Calculated properties

Task: estimate the DFT-PBEsol result for CsNa2BiBr6 (space group R3) (-2.4% biaxial strain in the (0001) plane).
Answer: strain energy 3.014 meV/atom and average in-plane normal stress (+ tensile, − compressive) -0.606 GPa

Task: estimate the DFT-PBEsol result for Ti3TaNb2W3Al3 (space group Imm2) ((001) plane strained biaxially by -1%).
Answer: strain energy 1.445 meV/atom and average in-plane normal stress (+ tensile, − compressive) -1.452 GPa